{"compound": "monoclinic Cs3USe4 (cesium uranium selenide)", "space_group": "P2/c, #13", "method": "r²SCAN+rVV10", "hole eff. mass (b direction) [m_0]": 5.0, "effective hole mass along a direction tilted 18° from the normal to the b–c plane [m_0]": 18}